- monoclinic ZrO2 in P21/c, Fe on Zr's site, charge +1, spin 5/2, about C1 symmetry, nucleus: Fe with 6 O at 1.80 to 2.22 Å, part of the defect and with the most spin: HSE06 hybrid DFT (remark: transition-metal guests' couplings missed their lab check; the orbital term is left out, and may be large) ⁵⁷Fe principal HFCC (least of the three by magnitude) -5.47 MHz, intermediate-magnitude eigenvalue of the iron-57 hyperfine A-tensor -12.6 MHz, principal ⁵⁷Fe hyperfine coupling constant of largest magnitude -13.3 MHz, core-electron contribution to the iron-57 contact hyperfine constant -25.3 MHz
- amorphous multicomponent oxide with In, Ga and Zn cations in a mole ratio of 3:1:1, Ga atom (bonded to 4 O; 3.33 Å from the defect) at an O vacancy holding one H (charge -1; as H on metal; the missing O was bonded to 2 In and 2 Zn; nearest metals Zn at 2.0 Å, In at 2.3 Å, In at 2.4 Å, Ga at 2.5 Å and Zn at 2.6 Å): r2SCAN meta-GGA (remark: such values missed their lab check; a learned potential made the glass; it may ionize in a larger cell; metals trap two of the electrons, and in HSE06 such forms are almost never as stable as charge +1) NQCC C_Q for Ga-71 -16.3 MHz, η (EFG) 0.69